Simulation summary

DFT-PBEsol run on Cr3Ga [Pm-3n], Ge substituting for Ga, 1 in 8 finished: near-Fermi-level density of states (DOS, window half-width ≈ 0.4 eV) = 0.667 states/eV per atom